Simulation summary

compound  case  method  Zn-C distance (forming bond) [Å]  Zn-C Mayer bond order (forming bond)
transition state of the gas-phase ligand exchange Ti(CH3)2Cp2 + Zn(C2H5)2 → Ti(C2H5)(CH3)Cp2 + Zn(C2H5)(CH3)  singlet PES  ωB97X-D3(BJ)  2.11  0.62